Calculated properties

When monoclinic SbAsO3 in Cc, monoclinic is calculated with HSE06, the calculated band gap is 4.58 eV.
We ran r2SCAN on triclinic Li16Zn8Al16Se37S2 (1-11) in P1, triclinic and found that its surface formation energy is 0.57 J/m2.